First-principles data

PBEsol run on W2InRbO8 in P-3m1, vanadium replacing W, 1 in 6 finished: theoretical largest eigenvalue gap in the neighborhood of the Fermi level = 4.001 eV, theoretical HOMO-LUMO gap = 0.000 eV
r2SCAN+rVV10 run on CuRh2Mo in I4/mmm finished: density of electronic states g(E) within roughly 0.4 eV on either side of the Fermi level = 0.561 states/eV per atom
r2SCAN run on AlFe2B2 (101) surface in P4/mbm, 8.8 Å film finished: density of electronic states g(E) within roughly 0.2 eV on either side of the Fermi level = 0.268 states/eV per atom, spin polarisation of the electronic states near the Fermi level = 42.00 %, largest on-site spin moment = 2.397 μB
r2SCAN+D3(BJ) run on ZnCdMg2O4 in P3m1 finished: conduction-band effective mass = 0.30 m0